Calculated properties

Q: What does DD-RSH-CAM give for interstitial Zn in Ge4Se3S in P-1 (an ordered alloy)?
A: The distance from the Zn atom to its nearest neighbour, Se (charge +2) is 2.43 Å and the distance from the Zn atom to its nearest neighbour, S (charge 0) is 2.32 Å.